Computed values

According to r2SCAN, an O atom (neighbours Ga at 1.92 Å (which has 4 O), Zn at 1.93 Å (4 O), Zn at 2.10 Å (4 O), Zn at 2.13 Å (4 O)) in gallium zinc oxide (amorphous, 1 Ga per 5 Zn) (quenched sample no. 5, free of defects) (remark: not checked against measurements; a learned potential made the glass) has a ΔEB(O 1s, initial state) with respect to the pristine-film O average of 0.19 eV.